I-42d AgInSe2(103) on P63/mmc WS2(0001)
functional: r2SCAN+rVV10
work of separation: 0.220 J m⁻²
minimum interfacial distance: 2.72 Å
interface dipole potential: 0.300 eV